DFT results

We ran r²SCAN+U+rVV10 on LuCrF5 [P-1] and found that its computed lowest direct bandgap is 3.43 eV.

When Ir3Zn [Pm-3m] is calculated with DFT (PBE), the cell volume per atom is 14.4 Å^3/atom.

We ran DFT (PBE) on Li7B6 [P-6m2] and found that its D_calc is 1.42 g cm⁻³, its decomposition energy (negative if stable) is 79 meV/atom, its cohesive energy is 3.86 eV/atom and its total DOS at the Fermi energy is 0.15 per eV per atom.

We ran r2SCAN meta-GGA on Sc3Zr3BeP2 [P-62m] and found that its heat of formation is -0.74 eV/atom.